Computed values

| Compound | Symmetry | Functional | Result | measured |
|---|---|---|---|---|
| LuAgTe2 | Cc | r²SCAN+rVV10 | crystal density 8.05 g/cm³; cohesive energy (E_coh) 4.12 eV/atom | LuAgTe2 (trigonal, CuScS2 type, P3m1): density = 8.06 g/cm³ (X-ray) |
| LiCdPS4 | I-4 | r²SCAN+rVV10 | crystal density 2.87 g/cm³; energy relative to competing phases 12 meV per atom; cohesive energy (E_coh) 3.43 eV/atom | - |
| BaCdAsH | #156 | DFT-r2SCAN | crystal density 5.83 g/cm³; energy relative to competing phases -60 meV per atom; cohesive energy (E_coh) 2.88 eV/atom | - |
| sodium calcium aluminum fluoride (Na2Ca3Al2F14) | #199 | DFT-r2SCAN | crystal density 3.04 g/cm³; energy relative to competing phases 0 meV per atom; cohesive energy (E_coh) 5.22 eV/atom | density = 2.974 g/cm³ (verneite, from unit cell and empirical formula of natural sample, X-ray density) |
| Zr-Ni-Pt compound ZrNiPt2 | #123 | DFT-r2SCAN | crystal density 14.72 g/cm³; energy relative to competing phases 3 meV per atom; cohesive energy (E_coh) 6.34 eV/atom; DOS at E_F 0.18 per eV per atom | - |
| NaOCN | #160 | DFT-r2SCAN | crystal density 1.95 g/cm³; energy relative to competing phases 21 meV per atom; cohesive energy (E_coh) 5.12 eV/atom | density = 1.937 g/cm³ (F5_1 type) |
| cesium titanium bromide (Cs2TiBr6) | #225 | r²SCAN+rVV10 | crystal density 4.40 g/cm³; energy relative to competing phases -82 meV per atom; cohesive energy (E_coh) 3.47 eV/atom | - |
| pyrite-type NiAs2 | - | DFT-r2SCAN | crystal density 7.29 g/cm³; energy relative to competing phases 18 meV per atom; cohesive energy (E_coh) 3.73 eV/atom; DOS at E_F 0.22 per eV per atom | density = 7.24 g/cm³ (pyrite, 298 K) |
| iridium zinc germanide (Ir3Zn2Ge) | #189 | DFT-r2SCAN | crystal density 15.30 g/cm³; energy relative to competing phases 97 meV per atom; cohesive energy (E_coh) 4.86 eV/atom; DOS at E_F 0.51 per eV per atom | - |
| zirconium gallium aluminum silicide (ZrGaAlSi) | #139 | DFT-r2SCAN | crystal density 5.42 g/cm³; DOS at E_F 0.489 per eV per atom | - |
| zirconium tantalum nitride (ZrTaN2) | #166 | DFT-r2SCAN | crystal density 11.06 g/cm³; energy relative to competing phases 168 meV per atom; DOS at E_F 0.34 per eV per atom | - |
| K4Li3Be3(BF4)F12 | #1 | DFT-PBEsol | crystal density 2.09 g/cm³ | - |
| Na-Tl compound NaTl2 | #191 | DFT-r2SCAN | crystal density 8.43 g/cm³; cohesive energy (E_coh) 1.85 eV/atom; DOS at E_F 0.493 per eV per atom | - |
| NbMoTe2Se2 | #187 | rev-vdW-DF2 | crystal density 7.20 g/cm³; energy relative to competing phases 2 meV per atom; DOS at E_F 0.52 per eV per atom | - |
| barium magnesium indium telluride (BaMg5In2Te) | #139 | r²SCAN+rVV10 | crystal density 4.11 g/cm³; energy relative to competing phases 101 meV per atom; cohesive energy (E_coh) 2.58 eV/atom; DOS at E_F 0.31 per eV per atom | - |
| molybdenum phosphide (Mo2P3) | #194 | DFT-r2SCAN | crystal density 6.01 g/cm³; energy relative to competing phases 178 meV per atom; cohesive energy (E_coh) 4.72 eV/atom; DOS at E_F 0.20 per eV per atom | - |
| sodium thallium telluride (Na3Tl2Te) | #164 | DFT-PBE | crystal density 5.52 g/cm³; energy relative to competing phases 186 meV per atom; cohesive energy (E_coh) 1.94 eV/atom; DOS at E_F 0.58 per eV per atom | - |
| praseodymium palladium antimonide (PrPdSb) | #187 | DFT-r2SCAN | crystal density 8.15 g/cm³; DOS at E_F 0.429 per eV per atom | - |
| nickel zirconium germanide (Ni2ZrGe) | #194 | DFT-r2SCAN | crystal density 8.20 g/cm³; cohesive energy (E_coh) 5.36 eV/atom; DOS at E_F 0.645 per eV per atom | - |
| Rh-Hg-Cd compound RhHgCd | #47 | DFT-r2SCAN | crystal density 11.00 g/cm³; energy relative to competing phases -7 meV per atom; cohesive energy (E_coh) 2.46 eV/atom; DOS at E_F 0.30 per eV per atom | - |
| praseodymium scandium iridium oxide (Pr2ScIrO6) | #14 | DFT-r2SCAN | crystal density 7.98 g/cm³; energy relative to competing phases 27 meV per atom | - |
| lead bromide (PbBr2) | #12 | r²SCAN+rVV10 | crystal density 6.35 g/cm³; cohesive energy (E_coh) 3.03 eV/atom | PbBr2 (Pnma): density = 6.66 g/cm³, cohesive energy = 2.4 eV per atom |
| lithium zinc phosphide (LiZnP) | #129 | DFT-r2SCAN | crystal density 3.54 g/cm³; cohesive energy (E_coh) 2.74 eV/atom | - |
| tungsten selenide (WSe2) | #12 | rev-vdW-DF2 | crystal density 8.90 g/cm³; energy relative to competing phases 94 meV per atom; DOS at E_F 0.19 per eV per atom | WSe2 (2H, P63/mmc): density = 9.35 g/cm³ |
| Li2Ca4Si2O9 | #121 | DFT-r2SCAN | crystal density 3.05 g/cm³; cohesive energy (E_coh) 5.80 eV/atom | - |
| strontium platinum phosphide (SrPtP) | #194 | DFT-r2SCAN | crystal density 7.89 g/cm³; energy relative to competing phases 18 meV per atom; cohesive energy (E_coh) 4.86 eV/atom; DOS at E_F 0.50 per eV per atom | - |
| Sc2CN | #166 | DFT-r2SCAN | crystal density 3.98 g/cm³; energy relative to competing phases 204 meV per atom; cohesive energy (E_coh) 6.30 eV/atom; DOS at E_F 0.42 per eV per atom | - |
| Cs2SiP2 | #72 | r²SCAN+rVV10 | crystal density 3.65 g/cm³; energy relative to competing phases -110 meV per atom; cohesive energy (E_coh) 3.34 eV/atom | - |
| nickel cobalt fluoride (NiCoF6) | #148 | r²SCAN+U | crystal density 4.39 g/cm³; energy relative to competing phases 28 meV per atom | - |
| barium gold silicide (BaAuSi) | #187 | DFT-PBE | crystal density 7.28 g/cm³; energy relative to competing phases 41 meV per atom; cohesive energy (E_coh) 3.76 eV/atom; DOS at E_F 0.71 per eV per atom | - |
| MgS | F-43m | DFT-r2SCAN | crystal density 2.07 g/cm³; energy relative to competing phases 29 meV per atom; cohesive energy (E_coh) 3.97 eV/atom | MgS (Fm-3m): density = 2.68 g/cm³ (pycnometry), cohesive energy = 4 eV per atom (from formation heats) |
| ytterbium palladium germanide (Yb2Pd3Ge5) | #72 | DFT-r2SCAN | crystal density 9.23 g/cm³; energy relative to competing phases 4 meV per atom; cohesive energy (E_coh) 4.24 eV/atom; DOS at E_F 0.48 per eV per atom | density = 9.23 g/cm³ (U2Co3Si5 type, 298 K, X-ray density, powder XRD Rietveld) |